Computed values

formula	system	theory	remark	isotropic hyperfine coupling constant A_iso of the 14N nucleus with the most spin density, charge state 0 [MHz]
Ga substituting for Si near the Si3N4/Al0.25Ga0.75N interfaces on both polar faces	interface 1, a-Si3N4 on the metal face of Al0.25Ga0.75N(0001), 1.7 Å into the Si3N4, site coordinated by 4 N	HSE06	one site in one model; this method missed its lab check	24.4